Within DFT-HSE06, H interstitial in low-density amorphous InGaZnO4 (4.75 g/cm³) (mean for 3 sites with 2 indium and 1 zinc next to the hydroxyl oxygen) (remark: a learned potential made the glass; not checked against measurements) is found to have a lowest single-hop barrier (charge +1, the proton moves to another O) of 0.65 eV.